| crystal | case | functional | remark | Bader charge of the attacked S [e] | Bader charge of the leaving S [e] | Bader charge of the molecule's O [e] | Bader charge of the transferred H [e] |
|---|---|---|---|---|---|---|---|
| a-GeS2 | reaction S-S + CH3OH → S-OCH3 + H-S of one molecule with one S-S bond, at one 2.05 Å bond picked as typical, with the attacked S bonded to 1 S and 1 Ge, and the leaving S to 1 S and 1 Ge at an angle of 101° to the bond, at the transition state | r2SCAN+rVV10 | a learned potential made the glass; the highest of 2 saddles | 0.02 | -0.13 | -1.06 | 0.21 |